First-principles data

According to DFT (PBEsol), a thin film exposing the (001) face of Ba2LaO3 (about 12 Å thick (on the ordered crystal's own axes), with Ca for the outermost Ba) has a mean distance to the nearest neighbour of 2.392 Å, a height between the outermost atoms of 8.984 Å and a distance from a replaced site to the nearest atom of the rest of the film of 2.260 Å.